DFT results

| crystal | case | theory | remark | result |
|---|---|---|---|---|
| loss of one H atom from adsorbed CH3CH(CH3)NCCH2 to the Ni/Si-terminated NiSi(111) surface, leaving CH3C(CH3)NCCH2* and H* | - | rev-vdW-DF2 | this method missed its lab check | activation barrier from the adsorbed reactant 1.03 eV; energy of the transition state relative to the gas-phase reactant -1.65 eV |
| reaction AlH(acac)* → Al(acac)* + H* on Al/Ni-terminated NiAl(110) | acac: acetylacetonate | RPBE//rev-vdW-DF2 | - | activation barrier from the adsorbed reactant 0.14 eV |
| ZnCl* → Zn* + Cl* on Ru(0001) | - | r2SCAN+rVV10//rev-vdW-DF2 | the same calculation in rev-vdW-DF2 missed its lab check | activation barrier from the adsorbed reactant 0.01 eV |
| transfer of one H atom from adsorbed Cp to the Rh(111) surface to leave adsorbed cyclo[CCHCHCHCH] | - | rev-vdW-DF2 | this method missed its lab check | activation barrier from the adsorbed reactant 1.13 eV |